At the r²SCAN+rVV10 level, the reaction Si-O + CH3OH → Si-OCH3 + H-O of one molecule with one Si-O bond in porous organosilicate glass (SiCOH) with two methyl groups to three Si (modelled as Si27C18O45H54) (at one 1.62 Å bond picked as typical, with the attacked Si bonded to 3 O and 1 C, and the leaving O to 2 Si at an angle of 139° to the bond, with the molecule beside it, before it reacts) (remark: the glass is a bond-switching model) shows a distance of the departing oxygen atom from the attacked silicon atom of 1.62 angstrom, a Si–O_mol distance at the attacked Si of 3.71 angstrom, a separation of the migrating hydrogen from the molecule-derived oxygen of 0.97 angstrom and a leaving O–transferred H separation of 2.79 angstrom.
At the r²SCAN+rVV10 level, the reaction Si-O + H2O → Si-OH + H-O of one molecule with one Si-O bond in amorphous TiSi2O6 (at one 1.61 Å bond picked as typical, with the attacked Si bonded to 4 O, and the leaving O to 1 Si and 1 Ti at an angle of 139° to the bond, with the molecule beside it, before it reacts) (remark: a learned potential made the glass; other bonds change too) shows a distance of the departing oxygen atom from the attacked silicon atom of 1.61 angstrom, a Si–O_mol distance at the attacked Si of 3.59 angstrom, a separation of the migrating hydrogen from the molecule-derived oxygen of 0.97 angstrom and a leaving O–transferred H separation of 3.70 angstrom.
According to r²SCAN+rVV10, the reaction Si-O + HCl → Si-Cl + H-O of one molecule with one Si-O bond in vitreous MgSiO3 (at one 1.62 Å bond picked for a low product, with the attacked Si bonded to 4 O, and the leaving O to 1 Si and 2 Mg at angles of 93° and 145° to the bond, in the product) (remark: a learned potential made the glass; other bonds change too; the molecule splits at another bond first) has a distance of the departing oxygen atom from the attacked silicon atom of 3.12 angstrom, a Si–Cl_mol distance at the attacked Si of 2.07 angstrom, a separation of the migrating hydrogen from the molecule-derived chlorine of 3.19 angstrom and a leaving O–transferred H separation of 0.97 angstrom.
According to r²SCAN+rVV10, the reaction Si-O + HBr → Si-Br + H-O of one molecule with one Si-O bond in amorphous SiO2 with one OH group per six Si atoms (Si36O75H6 model) (at one typical 1.59 Å bond of the attacked SiO4 unit, leaving O shared by 2 Si with a bond angle of 172°, product-state values) (remark: the glass is a bond-switching model; the attacked bond doesn't fully break) has a distance of the departing oxygen atom from the attacked silicon atom of 1.82 angstrom, a Si–Br_mol distance at the attacked Si of 2.41 angstrom, a separation of the migrating hydrogen from the molecule-derived bromine of 3.79 angstrom and a leaving O–transferred H separation of 0.98 angstrom.